Task: estimate the DFT (PBE) result for MgBe5N4 (P2/m).
Answer: calculated Eg^dir 3.48 eV

Task: estimate the r2SCAN+U result for NiMn4F10 (P42/mnm).
Answer: magnetic moment per atom 0.0 Bohr magnetons per atom

Task: estimate the r2SCAN meta-GGA result for KBiSCl2 (P21/m).
Answer: atomic volume 30 Å³/atom

When Ta2Si (I4/mcm) is measured, the density is 13.54 g/cm³ (X-ray).
Q: What does DFT (PBE) give for Ta2Si (I4/mcm) (no spin)?
A: The D_calc is 13.29 g/cm³, the E_coh per atom is 7.50 eV/atom and the DOS at the Fermi level is 0.52 per eV per atom.

Task: estimate the r2SCAN meta-GGA result for Li4VO4F (P21).
Answer: magnetic moment per atom 0.0 Bohr magnetons per atom

Q: What does r2SCANh give for CsBiTh2O6 (Fm-3m)?
A: The magnetic moment per atom is 0.0 Bohr magnetons per atom.

Q: What does r2SCAN+rVV10 give for YCr2NbS6 (R-3)?
A: The D_calc is 3.91 g/cm³, the energy above the convex hull of competing phases is 139 meV per atom and the E_coh per atom is 5.06 eV/atom.

Task: estimate the HSE06 hybrid DFT result for KTiO2F (P4/mmm).
Answer: calculated Eg^dir 3.23 eV

Experimentally, LiFe(SO4)F (P-1) has a density of 3.23 g/cm³ (triclinic).
Task: estimate the r2SCAN+U result for tavorite LiFe(SO4)F (P-1).
Answer: D_calc 3.23 g/cm³ and energy above the convex hull of competing phases 9 meV per atom

Task: estimate the HSEsol result for KSnBr3 (Pnma).
Answer: ΔEf -1.2 eV/atom

Q: What does r2SCAN+U+rVV10 give for CrTiO3 (Ibca)?
A: The atomic volume is 10 Å³/atom.

Q: What does r2SCAN meta-GGA give for Ce2Pt (Pnma)?
A: The largest atomic magnetic moment is 1.04 μB, the volume magnetization μ0M is 0.34 T, the abs((N_↑ − N_↓)/(N_↑ + N_↓)) at EF is 26 % and the E(lowest non-FM order) − E(FM) is 2 meV per magnetic atom.

Measurements on Na3BN2 (P21/c) find a density of 2.15 g/cm³ (monoclinic, X-ray density from lattice parameters).
Q: What does r2SCAN meta-GGA give for Na3BN2 (P21/c)?
A: The D_calc is 2.19 g/cm³, the energy above the convex hull of competing phases is -150 meV per atom and the E_coh per atom is 3.81 eV/atom.

Q: What does r2SCAN meta-GGA give for KMn2CuAs2 (I4/mmm)?
A: The largest atomic magnetic moment is 4.04 μB, the volume magnetization μ0M is 0.00 T and the E(lowest non-FM order) − E(FM) is -388 meV per magnetic atom.

Task: estimate the r2SCAN meta-GGA result for LiPN2 (Pna21).
Answer: G-modulus 113 GPa and elastic modulus 268 GPa

Q: What does r2SCAN meta-GGA give for La2Ti2Ta2N5 (R-3m)?
A: The ΔEf is -1.4 eV/atom.